DFT results

Formula & Space group & Theory & Remark & Highest zone-center phonon frequency [cm-1] \\
\hline
K2PdF4 & C2/m, #12 & r2SCAN & without LO-TO splitting & 511 \\
Sr3Hf2O7 & Ccce, #68 & r2SCAN & has imaginary modes; without LO-TO splitting & 822 \\
AgZnGaTe3 & Cm, #8 & r2SCAN+rVV10 & without LO-TO splitting & 222 \\
La11Y5O24 & C2 & r2SCAN & without LO-TO splitting & 540 \\
Ba3YRhO6 & R-3c, #167 & r2SCAN & without LO-TO splitting & 546 \\
EuSiF6 & R-3m, #166 & r2SCAN & has imaginary modes; without LO-TO splitting & 720 \\
La4SiO8 & Pnma, #62 & r2SCAN & without LO-TO splitting & 903 \\
IrP2O7 & P-1, #2 & r2SCAN & without LO-TO splitting & 1192 \\
cubic Ba2BiTaO6 & Fm-3m, #225 & r2SCAN & has imaginary modes; without LO-TO splitting & 809 \\
ZrRuSb & F-43m, #216 & r2SCAN & without LO-TO splitting & 185 \\
Y2IrO6 & P2_1/c, #14 & r2SCAN & without LO-TO splitting & 719 \\
Ti6Ge5 & Ibam & r2SCAN & without LO-TO splitting & 379 \\
6H-perovskite Ba3GdRu2O9 & - & r2SCAN & without LO-TO splitting & 784 \\
Li3VO4·6H2O & R3, #146 & r2SCAN & without LO-TO splitting & 3258 \\
NaLuS2 & R-3m, #166 & r2SCAN & without LO-TO splitting & 290 \\
Rb2WO4 & C2/m, #12 & r2SCAN & without LO-TO splitting & 938 \\
Ag3F8 & P2_1/c, #14 & r2SCAN & without LO-TO splitting & 601 \\
defect chalcopyrite ZnGa2S4 & - & r2SCAN & without LO-TO splitting & 366 \\
Mg2ScSbO6 & R3 & r2SCAN & without LO-TO splitting & 721 \\
Sr2Ru3O10 & P-1 & r2SCAN & has imaginary modes; without LO-TO splitting & 740 \\
Mn3CrS6 & R-3 & r2SCAN & without LO-TO splitting & 315 \\
Ca3Sb2 & Pnma, #62 & r2SCAN+rVV10 & without LO-TO splitting & 227 \\
KPrS2 & R-3m, #166 & r2SCAN+rVV10 & without LO-TO splitting & 259 \\
CrWF6 & R-3, #148 & r2SCAN+U & without LO-TO splitting & 627 \\
Ba3ThF10 & Cmcm, #63 & r2SCAN & has imaginary modes; without LO-TO splitting & 519 \\
Ba2BiFeS5 & Pnma & r2SCAN+rVV10 & without LO-TO splitting & 390 \\
NaBO2 & R-3c, #167 & r2SCAN & without LO-TO splitting & 1582 \\
AgS2O6F2 & P2_1/c, #14 & r2SCAN & without LO-TO splitting & 1339 \\
Ba2UO2(PO4)2 & C2/m, #12 & r2SCAN & has imaginary modes; without LO-TO splitting & 1132 \\
Ag3PSe4 & Pmn2_1, #31 & r2SCAN & without LO-TO splitting & 417 \\
TlDySe2 & R-3m, #166 & r2SCAN+rVV10 & without LO-TO splitting & 167 \\
Mg3PN & P4/mbm, #127 & r2SCAN & without LO-TO splitting & 580 \\